Computed values

Q: What does HSE06 with spin–orbit coupling give for the Ge/Al₀.₄₃₇₅Ga₀.₅₆₂₅As₀.₅P₀.₅ heterojunction on a (110) GaAs substrate (remark: this method failed a lab check: barrier for electrons)?
A: The CBM of Al₀.₄₃₇₅Ga₀.₅₆₂₅As₀.₅P₀.₅ relative to Ge is 0.238 eV.

Task: estimate the r²SCAN+rVV10 result for TiO₂(101) (I4₁/amd) deposited on SnNb₂O₆(100) (C2/c).
Answer: ideal work of separation 0.364 J/m2, shortest distance across the interface 2.53 angstrom and interfacial dipole 0.0881 eV

Task: estimate the r²SCAN+rVV10 result for SnO₂(100) (P4₂/mnm) deposited on GaPO₄(0001) (P3₁21), fit 2.
Answer: shortest distance across the interface 1.79 angstrom

Q: What does r²SCAN+rVV10 with HSE06 band edges give for Fm-3m NaBr(100) on Fm-3m MgO(100)?
A: The VBM of NaBr relative to MgO is -0.990 eV and the CBM of NaBr relative to MgO is -2.35 eV.

Task: estimate the HSE06 with spin–orbit coupling result for the InP₀.₆₂₅As₀.₃₇₅/Si₀.₁₂₅Ge₀.₇₅Sn₀.₁₂₅ heterojunction on a (110) In₀.₃₇₅Ga₀.₆₂₅As substrate.
Answer: VBM of InP0.625As0.375 relative to Si0.125Ge0.75Sn0.125 -0.669 eV, calculated band gap of InP0.625As0.375 0.987 eV and calculated band gap of Si₀.₁₂₅Ge₀.₇₅Sn₀.₁₂₅ 0.366 eV

Task: estimate the r²SCAN+rVV10 with HSE06 band edges result for BiCuS₂(001) (Pnma)/MgO(100) (Fm3̄m).
Answer: VBM of BiCuS₂ relative to MgO 0.593 eV and CBM of BiCuS₂ relative to MgO -4.90 eV

Task: estimate the BEEF-vdW result for Fe₂Co₆H in Fm3̄m, cubic (compare: mixture).
Answer: formation energy calculated with the BEEF-vdW functional 0.039 eV per atom, BEEF-vdW ensemble standard deviation of the formation energy 0.015 eV per atom, spread in the energy relative to the mixture of competing phases 10 meV/atom and share of ensemble functionals that energetically favor it over the mixture of competing phases 0.00 %

Q: What does r²SCAN+rVV10 give for BaF₂(111) (Fm3̄m) deposited on ZrO₂(101) (P4₂/nmc)?
A: The ideal work of separation is 0.988 J/m2, the shortest distance across the interface is 2.10 angstrom and the interfacial dipole is -1.19 eV.

Q: What does r²SCAN+rVV10 give for Y₅Si₃(0001) (P6₃/mcm) deposited on V₃B₂(110) (P4/mbm)?
A: The ideal work of separation is 3.45 J/m2, the shortest distance across the interface is 2.42 angstrom and the work function difference (Y₅Si₃ minus V₃B₂) is -1.33 eV.

Q: What does r²SCAN+rVV10 with HSE06 band edges give for AlN(0001)A (P6₃mc)/CaMg₂N₂(0001) (P3̄m1)?
A: The VBM of AlN relative to CaMg₂N₂ is -1.60 eV and the CBM of AlN relative to CaMg₂N₂ is 0.739 eV.

Q: What does r²SCAN give for Zn₂Mn₃Cr₄SbSe₃S₅ in P31m, trigonal?
A: The D_calc is 5.18 g/cc, the energy of cohesion is 3.53 eV per atom and the DOS at EF is 0.315 per eV per atom.

Task: estimate the r²SCAN+rVV10 with HSE06 band edges result for P21/c TaON(100) on Pca21 ZrO2(100).
Answer: VBM of TaON relative to ZrO₂ 1.45 eV and CBM of TaON relative to ZrO₂ -0.969 eV